Zn4SeS3 (space group P-43m, cubic), aluminum interstitial defect (Al_i), an ordered alloy, with the pure elements as reservoirs by HSE06 (remark: a lower state may be missing; the guest may have taken a host atom's site; not checked against measurements) → formation energy at the VBM for charge state +1 1.43 eV
monoclinic As2Se3 (space group P21/c), Pt on As's site, on the 4e site with 3 Se neighbours at a mean 2.42 Å, in the growth that favours it most, with chemical potentials relative to the elements of -1.24 eV for Pt and -0.28 eV for As by r2SCAN+rVV10 with HSE06 band edges (remark: not converged with the cell's size; not checked against measurements) → formation energy at the VBM for charge state +2 1.60 eV
cubic ZnS, boron atom occupying a sulfur lattice site (BS), in the growth that favours it most, with chemical potentials relative to the elements of -0.04 eV for B and -1.97 eV for S by r2SCAN with HSE06 band edges (remark: not checked against measurements) → formation energy at the VBM for charge state +3 1.12 eV, formation energy at the VBM for charge state +2 2.31 eV, formation energy at the VBM for charge state 0 4.23 eV, formation energy at the VBM for charge state -1 5.88 eV, formation energy at the VBM for charge state -2 8.45 eV
B4C (space group Cm), Cl on C's site, on the 2a site with 4 B neighbours at a mean 1.56 Å, in the growth that favours it most, with chemical potentials relative to the elements of -1.49 eV for Cl and -0.55 eV for C by r2SCAN with HSE06 band edges (remark: not converged with the cell's size; not checked against measurements) → formation energy at the VBM for charge state +2 3.32 eV